DFT results

Q: What does GW (G0W0@HSE06) give for Li2TiF6 (lithium hexafluorotitanate) (P4_2/mnm) (at 3 GPa)?
A: The computed energy gap is 9.63 eV.

Task: estimate the GGA-PBEsol result for Ti3HfC3Si (R3m) (+1% uniaxial strain along [0001], other dimensions held).
Answer: density of electronic states g(E) within roughly 0.2 eV on either side of the Fermi level 0.302 states/eV per atom, strain energy 1.348 meV atom⁻¹ and uniaxial stress (+ tensile, − compressive) 3.473 GPa

Q: What does GGA-PBEsol give for CoPt3 (P4/nmm)?
A: The E_f is -0.01 eV/atom.

Q: What does GGA-PBEsol give for MgCdSeTe (R3m) (+2% biaxial strain in the (10-10) plane)?
A: The volume per atom is 30.8 Å³ per atom.

Task: estimate the GGA-PBEsol result for NbHf2TiO8 (Cm) (-2.4% uniaxial strain along [001]) (remark: doubtful: the average over energy may be far from the value at the Fermi level itself, and can even change the other way).
Answer: density of electronic states g(E) within roughly 0.4 eV on either side of the Fermi level 0.548 states/eV per atom

Task: estimate the TM result for GaInB2P4 (P1) (remark: doubtful: it includes the strain energy of another functional's geometry).
Answer: E_f -0.01 eV/atom

Task: estimate the MACE-MPA-0+D3(BJ) (machine-learned potential) result for Ba2ScTaO6 (Pmm2).
Answer: lowest Γ-point phonon frequency excluding acoustic modes (imaginary reported as negative) -61.89 cm⁻¹

Task: estimate the TASK result for ScAgIn2 (Fm-3m).
Answer: computed energy gap 0.00 eV

Measurements on unstrained UGeSe (UGeTe type, I4/mmm) find an ordered moment of 0.3 μB (for U).
Q: What does mBEEF give for UGeSe (I4/mmm) (+1.5% uniaxial strain along [001])?
A: The density of electronic states g(E) within roughly 0.2 eV on either side of the Fermi level is 1.594 states/eV per atom, the spin polarization near E_F is 87.10 % and the maximum atom-resolved spin moment is 2.152 μ_B.

Task: estimate the HSE result for C4H10Cl2N10Zn (C2/c) (at 4 GPa) (remark: doubtful).
Answer: CBM effective mass 8.03 m_0

Q: What does HSE give for Mo3VB4 (P-1) (remark: doubtful: it includes the strain energy of another functional's geometry)?
A: The energy relative to the Pm ordering is 6.678 meV atom⁻¹.

Q: What does HSE06+D3(BJ) give for Pd3SeS3Te2 (P3m1)?
A: The density of electronic states g(E) within roughly 0.2 eV on either side of the Fermi level is 0.325 states/eV per atom.

Q: What does HSE06+D3(BJ) give for C2H6Cl5TaTe (Cmc21) (at 4 GPa)?
A: The computed smallest direct gap is 2.497 eV and the hole effective mass m_h* harmonically averaged over directions is 1.193 m_0.

Task: estimate the HSE result for Cd2PbSeTe2 (P3m1) (at 2 GPa).
Answer: computed smallest direct gap 1.210 eV

Q: What does HSE give for AuBaN (C2/c)?
A: The computed energy gap is 0.72 eV.

Q: What does LDA give for As4GeS8 (F-43m)?
A: The hole effective mass m_h* harmonically averaged over directions is 0.606 m_0 and the median energy of optical transitions is 3.452 eV.